First-principles data

Calculations on iPrOH adsorbed on bare Ti(0001) (coverage 0.84 per nm², intact) with vdW-DF2 (remark: the same calculation in r2SCAN+rVV10 missed its lab check; at best metastable, as a reacted form is lower in r2SCAN+rVV10) yield a binding energy to the surface (negative if bound) of -0.99 eV.
Calculations on H2O2 adsorbed on the Ir(111)(2×2)-O surface with O in fcc hollows at 1/4 ML (adsorbed without dissociation, 0.98/nm²) with vdW-DF2 (remark: not checked against measurements; at best metastable, as a reacted form is lower in r2SCAN+rVV10) yield a binding energy to the surface (negative if bound) of -0.59 eV.
Calculations on MoO2Cl2 on chlorinated monoclinic HfO2(-111) with 2.3 terminal and 6.9 bridging Cl per nm² (adsorbed without dissociation, 0.76/nm²) with RPBE-D3//r²SCAN+rVV10 (remark: not checked against measurements) yield a binding energy to the surface (negative if bound) of -0.46 eV.
With vdW-DF2, we obtain for SiBr4 adsorbed on a bare RuAl(110) slab (adsorbed without dissociation, 1.00/nm²) (remark: the same calculation in r2SCAN+rVV10 missed its lab check; at best metastable, as a reacted form is lower in r2SCAN+rVV10) a binding energy to the surface (negative if bound) of -0.69 eV.
Calculations on adsorbed SiCl4 on hydroxylated anatase-TiO2(001), 4.7 terminal OH/nm² (adsorbed without dissociation, 0.78/nm²) with RPBE-D3//r²SCAN+rVV10 (remark: not checked against measurements; the real surface's reconstruction is left out) yield a binding energy to the surface (negative if bound) of -0.19 eV.
Calculations on Ta(NtBu)(NEt2)3 adsorbed on hydroxylated α-Al2O3(0001), with 15.3 bridging OH per nm² (adsorbed without dissociation, 0.73/nm²) with r²SCAN+rVV10 (remark: not checked against measurements) yield a binding energy to the surface (negative if bound) of -1.25 eV.
Calculations on H2S adsorbed on hydroxylated MgO(111), with 13.1 bridging OH per nm² (adsorbed without dissociation, 1.09/nm²) with ωB97M-V//r²SCAN+rVV10 (remark: not checked against measurements) yield a binding energy to the surface (negative if bound) of -0.26 eV.
With HSE06-D3//r²SCAN+rVV10, we obtain for GaEt3 adsorbed on Si(100)-(2×1), with one NH2 and one H on each dimer, and every NH2 on the same side of the row (adsorbed without dissociation, 0.85/nm²) (remark: not checked against measurements) a binding energy to the surface (negative if bound) of -1.17 eV.